Computed values

O4VY in I4_1/amd, valence-band holes
functional: r2SCAN+SOC
Seebeck coefficient at 900 K (doping 1e+18 per cm³): 872 μV/K
Seebeck coefficient at 900 K (doping 1e+19 per cm³): 673 μV/K
Seebeck coefficient at 900 K (doping 1e+20 per cm³): 475 μV/K
Seebeck coefficient at 900 K (doping 1e+21 per cm³): 280 μV/K

Ca2O2Sb2Se3 in C2/m, valence-band holes
functional: HSE06+SOC
Seebeck coefficient at 900 K (doping 1e+18 per cm³): 189 μV/K
Seebeck coefficient at 900 K (doping 1e+19 per cm³): 326 μV/K
Seebeck coefficient at 900 K (doping 1e+20 per cm³): 169 μV/K

AgNbS3 in Cmcm, n-type conduction
functional: HSE06+SOC
Seebeck coefficient at 900 K (doping 1e+18 per cm³): 34 μV/K
Seebeck coefficient at 900 K (doping 1e+19 per cm³): -95 μV/K
Seebeck coefficient at 900 K (doping 1e+20 per cm³): -188 μV/K
Seebeck coefficient at 900 K (doping 1e+21 per cm³): -84 μV/K

LuGaO3 in P63/mmc, holes
functional: r2SCAN+SOC
Seebeck coefficient at 900 K (doping 1e+18 per cm³): 790 μV/K
Seebeck coefficient at 900 K (doping 1e+19 per cm³): 591 μV/K
Seebeck coefficient at 900 K (doping 1e+20 per cm³): 395 μV/K
Seebeck coefficient at 900 K (doping 1e+21 per cm³): 212 μV/K

ordered Mg0.5Hg0.5Se in R3m, valence-band holes
functional: HSE06+SOC
Seebeck coefficient at 900 K (doping 1e+18 per cm³): 632 μV/K
Seebeck coefficient at 900 K (doping 1e+19 per cm³): 452 μV/K
Seebeck coefficient at 900 K (doping 1e+20 per cm³): 264 μV/K
Seebeck coefficient at 900 K (doping 1e+21 per cm³): 113 μV/K

TiIrZnAl in F-43m, holes
functional: HSE06+SOC
Seebeck coefficient at 900 K (doping 1e+18 per cm³): 159 μV/K
Seebeck coefficient at 900 K (doping 1e+19 per cm³): 396 μV/K
Seebeck coefficient at 900 K (doping 1e+20 per cm³): 392 μV/K
Seebeck coefficient at 900 K (doping 1e+21 per cm³): 217 μV/K

CuPS3Tl in P2_1/c, n-type conduction
functional: HSE06+SOC
Seebeck coefficient at 900 K (doping 1e+18 per cm³): -608 μV/K
Seebeck coefficient at 900 K (doping 1e+19 per cm³): -411 μV/K
Seebeck coefficient at 900 K (doping 1e+20 per cm³): -230 μV/K
Seebeck coefficient at 900 K (doping 1e+21 per cm³): -92 μV/K

Ge2MgO5 in P-1, n-type conduction
functional: HSE06+SOC
Seebeck coefficient at 900 K (doping 1e+18 per cm³): -498 μV/K
Seebeck coefficient at 900 K (doping 1e+19 per cm³): -302 μV/K
Seebeck coefficient at 900 K (doping 1e+20 per cm³): -128 μV/K

YbHgSn in P63mc, holes
functional: r2SCAN+SOC
remark: The undoped crystal's own electrons and holes change the coefficient by 10 μV/K or more up to 10²¹ per cm³ at 300 K, up to 10²¹ at 600 K and up to 10²¹ at 900 K, and the second set's often at heavier doping and lower temperature too. Those values, of which some even have their sign reversed, hang on the overlap, and on giving electrons and holes the same relaxation time. r2SCAN can close a real gap
Seebeck coefficient at 900 K (doping 1e+18 per cm³): -75 μV/K
Seebeck coefficient at 900 K (doping 1e+19 per cm³): -75 μV/K
Seebeck coefficient at 900 K (doping 1e+20 per cm³): -76 μV/K
Seebeck coefficient at 900 K (doping 1e+21 per cm³): -81 μV/K

HoP5 in P21/m, electrons
functional: r2SCAN+SOC
remark: The undoped crystal's own electrons and holes change the coefficient by 10 μV/K or more up to 10¹⁹ per cm³ at 600 K and up to 10¹⁹ at 900 K, and the second set's often at heavier doping and lower temperature too. Those values hang on the gap, and on giving electrons and holes the same relaxation time. r2SCAN usually makes a gap too narrow. In the DFT code and without spin-orbit coupling, HSE06 gives these bands a gap of 0.67 eV
Seebeck coefficient at 900 K (doping 1e+18 per cm³): -119 μV/K
Seebeck coefficient at 900 K (doping 1e+19 per cm³): -186 μV/K
Seebeck coefficient at 900 K (doping 1e+20 per cm³): -182 μV/K
Seebeck coefficient at 900 K (doping 1e+21 per cm³): -63 μV/K

CaGeMg in Pnma, valence-band holes
functional: HSE06+SOC
Seebeck coefficient at 900 K (doping 1e+18 per cm³): -20 μV/K
Seebeck coefficient at 900 K (doping 1e+19 per cm³): 62 μV/K
Seebeck coefficient at 900 K (doping 1e+20 per cm³): 182 μV/K
Seebeck coefficient at 900 K (doping 1e+21 per cm³): 94 μV/K

Ba2Ti3O8 in C2/m, electrons
functional: r2SCAN+SOC
Seebeck coefficient at 900 K (doping 1e+18 per cm³): -812 μV/K
Seebeck coefficient at 900 K (doping 1e+19 per cm³): -613 μV/K
Seebeck coefficient at 900 K (doping 1e+20 per cm³): -415 μV/K
Seebeck coefficient at 900 K (doping 1e+21 per cm³): -218 μV/K

MoSSe in P-3m1, valence-band holes
functional: HSE06+SOC
Seebeck coefficient at 900 K (doping 1e+18 per cm³): 597 μV/K
Seebeck coefficient at 900 K (doping 1e+19 per cm³): 412 μV/K
Seebeck coefficient at 900 K (doping 1e+20 per cm³): 218 μV/K
Seebeck coefficient at 900 K (doping 1e+21 per cm³): 74 μV/K

beta-MgAgSb in P4/nmm, electrons
functional: r2SCAN+SOC
remark: The undoped crystal's own electrons and holes change the coefficient by 10 μV/K or more up to 10²¹ per cm³ at 300 K, up to 10²¹ at 600 K and up to 10²¹ at 900 K, and the second set's often at heavier doping and lower temperature too. Those values, of which some even have their sign reversed, hang on the overlap, and on giving electrons and holes the same relaxation time. r2SCAN can close a real gap. HSE06 gives these bands no gap
Seebeck coefficient at 900 K (doping 1e+18 per cm³): 15 μV/K
Seebeck coefficient at 900 K (doping 1e+19 per cm³): 15 μV/K
Seebeck coefficient at 900 K (doping 1e+20 per cm³): 12 μV/K
Seebeck coefficient at 900 K (doping 1e+21 per cm³): -29 μV/K

BBaF5 in Pmn2_1, valence-band holes
functional: HSE06+SOC
remark: The holes are so heavy that they may hop rather than move in bands, which the calculation assumes
Seebeck coefficient at 900 K (doping 1e+18 per cm³): 884 μV/K
Seebeck coefficient at 900 K (doping 1e+19 per cm³): 686 μV/K
Seebeck coefficient at 900 K (doping 1e+20 per cm³): 488 μV/K
Seebeck coefficient at 900 K (doping 1e+21 per cm³): 288 μV/K

F5Ge2O in C2/m, valence-band holes
functional: HSE06+SOC
Seebeck coefficient at 900 K (doping 1e+18 per cm³): 789 μV/K
Seebeck coefficient at 900 K (doping 1e+19 per cm³): 591 μV/K
Seebeck coefficient at 900 K (doping 1e+20 per cm³): 392 μV/K
Seebeck coefficient at 900 K (doping 1e+21 per cm³): 191 μV/K

ordered CdSiAs0.5P1.5 in C2, valence-band holes
functional: HSE06+SOC
Seebeck coefficient at 900 K (doping 1e+18 per cm³): 701 μV/K
Seebeck coefficient at 900 K (doping 1e+19 per cm³): 504 μV/K
Seebeck coefficient at 900 K (doping 1e+20 per cm³): 317 μV/K
Seebeck coefficient at 900 K (doping 1e+21 per cm³): 156 μV/K

AgAsPtS2 in Cmc2_1, n-type conduction
functional: HSE06+SOC
Seebeck coefficient at 900 K (doping 1e+18 per cm³): -321 μV/K
Seebeck coefficient at 900 K (doping 1e+19 per cm³): -448 μV/K
Seebeck coefficient at 900 K (doping 1e+20 per cm³): -274 μV/K
Seebeck coefficient at 900 K (doping 1e+21 per cm³): -126 μV/K

Ba2BiAlO6 in Fm-3m, electrons
functional: r2SCAN+SOC
remark: The undoped crystal's own electrons and holes change the coefficient by 10 μV/K or more up to 10¹⁸ per cm³ at 600 K and up to 10¹⁹ at 900 K, and the second set's often at heavier doping and lower temperature too. Those values hang on the gap, and on giving electrons and holes the same relaxation time. r2SCAN usually makes a gap too narrow. HSE06 gives these bands a gap of 1.24 eV
Seebeck coefficient at 900 K (doping 1e+18 per cm³): -126 μV/K
Seebeck coefficient at 900 K (doping 1e+19 per cm³): -134 μV/K
Seebeck coefficient at 900 K (doping 1e+20 per cm³): -81 μV/K

O7Ti2Y2 in Cmc2_1, valence-band holes
functional: HSE06+SOC
remark: The holes are so heavy that they may hop rather than move in bands, which the calculation assumes
Seebeck coefficient at 900 K (doping 1e+18 per cm³): 858 μV/K
Seebeck coefficient at 900 K (doping 1e+19 per cm³): 660 μV/K
Seebeck coefficient at 900 K (doping 1e+20 per cm³): 461 μV/K
Seebeck coefficient at 900 K (doping 1e+21 per cm³): 263 μV/K

Ag2InGaO4 in P-3m1, holes
functional: HSE06+SOC
Seebeck coefficient at 900 K (doping 1e+18 per cm³): 848 μV/K
Seebeck coefficient at 900 K (doping 1e+19 per cm³): 650 μV/K
Seebeck coefficient at 900 K (doping 1e+20 per cm³): 451 μV/K
Seebeck coefficient at 900 K (doping 1e+21 per cm³): 251 μV/K

orthorhombic AlCsH4, n-type conduction
functional: r2SCAN+SOC
Seebeck coefficient at 900 K (doping 1e+18 per cm³): -762 μV/K
Seebeck coefficient at 900 K (doping 1e+19 per cm³): -563 μV/K
Seebeck coefficient at 900 K (doping 1e+20 per cm³): -365 μV/K
Seebeck coefficient at 900 K (doping 1e+21 per cm³): -168 μV/K

AgAlS2 in P3m1, valence-band holes
functional: r2SCAN+SOC
Seebeck coefficient at 900 K (doping 1e+18 per cm³): 817 μV/K
Seebeck coefficient at 900 K (doping 1e+19 per cm³): 618 μV/K
Seebeck coefficient at 900 K (doping 1e+20 per cm³): 421 μV/K
Seebeck coefficient at 900 K (doping 1e+21 per cm³): 231 μV/K

Cl3In in C2/m, valence-band holes
functional: r2SCAN+SOC
Seebeck coefficient at 900 K (doping 1e+18 per cm³): 866 μV/K
Seebeck coefficient at 900 K (doping 1e+19 per cm³): 668 μV/K
Seebeck coefficient at 900 K (doping 1e+20 per cm³): 470 μV/K
Seebeck coefficient at 900 K (doping 1e+21 per cm³): 274 μV/K

Se4Te in Cc, n-type conduction
functional: HSE06+SOC
Seebeck coefficient at 900 K (doping 1e+18 per cm³): -466 μV/K
Seebeck coefficient at 900 K (doping 1e+19 per cm³): -524 μV/K
Seebeck coefficient at 900 K (doping 1e+20 per cm³): -329 μV/K
Seebeck coefficient at 900 K (doping 1e+21 per cm³): -132 μV/K

LiAlB14 in Imma, electrons
functional: HSE06+SOC
Seebeck coefficient at 900 K (doping 1e+18 per cm³): -597 μV/K
Seebeck coefficient at 900 K (doping 1e+19 per cm³): -400 μV/K
Seebeck coefficient at 900 K (doping 1e+20 per cm³): -210 μV/K
Seebeck coefficient at 900 K (doping 1e+21 per cm³): -66 μV/K

BaF6Ge in R-3m, n-type conduction
functional: HSE06+SOC
Seebeck coefficient at 900 K (doping 1e+18 per cm³): -565 μV/K
Seebeck coefficient at 900 K (doping 1e+19 per cm³): -368 μV/K
Seebeck coefficient at 900 K (doping 1e+20 per cm³): -182 μV/K

LaInO3 in Imma, electrons
functional: r2SCAN+SOC
Seebeck coefficient at 900 K (doping 1e+18 per cm³): -538 μV/K
Seebeck coefficient at 900 K (doping 1e+19 per cm³): -342 μV/K
Seebeck coefficient at 900 K (doping 1e+20 per cm³): -159 μV/K

Na2TeO3 in P21/c, electrons
functional: HSE06+SOC
Seebeck coefficient at 900 K (doping 1e+18 per cm³): -716 μV/K
Seebeck coefficient at 900 K (doping 1e+19 per cm³): -518 μV/K
Seebeck coefficient at 900 K (doping 1e+20 per cm³): -321 μV/K
Seebeck coefficient at 900 K (doping 1e+21 per cm³): -138 μV/K

CaLi2O4Si in I-42m, valence-band holes
functional: HSE06+SOC
Seebeck coefficient at 900 K (doping 1e+18 per cm³): 848 μV/K
Seebeck coefficient at 900 K (doping 1e+19 per cm³): 649 μV/K
Seebeck coefficient at 900 K (doping 1e+20 per cm³): 452 μV/K
Seebeck coefficient at 900 K (doping 1e+21 per cm³): 264 μV/K

BiVO4 in Pbcn, electrons
functional: r2SCAN+SOC
Seebeck coefficient at 900 K (doping 1e+18 per cm³): -827 μV/K
Seebeck coefficient at 900 K (doping 1e+19 per cm³): -628 μV/K
Seebeck coefficient at 900 K (doping 1e+20 per cm³): -430 μV/K
Seebeck coefficient at 900 K (doping 1e+21 per cm³): -230 μV/K

CuGeIrS4 in Imma, n-type conduction
functional: HSE06+SOC
Seebeck coefficient at 900 K (doping 1e+18 per cm³): -570 μV/K
Seebeck coefficient at 900 K (doping 1e+19 per cm³): -375 μV/K
Seebeck coefficient at 900 K (doping 1e+20 per cm³): -195 μV/K
Seebeck coefficient at 900 K (doping 1e+21 per cm³): -74 μV/K